DFT results

Formula & Symmetry & Case & Theory & Lowest optical phonon at the zone centre (negative if imaginary) [cm⁻¹] \\
\hline
tetragonal Hf$_4$Fe & I4/m & P = 6 GPa & DFT (PBEsol) & 47.80 \\
orthorhombic La$_4$Pd$_2$Zn$_3$Ag$_3$ & Fmm2 & - & DFT (PBEsol) & -28.08 \\
Sb2S3 & P21/c & +1.6% biaxial strain in the (010) plane, other dimensions held & r2SCAN+D3(BJ) & 26.85 \\
Zr2CoNi & P21/m & +0.5% biaxial strain in the (001) plane & r2SCAN meta-GGA & 91.21 \\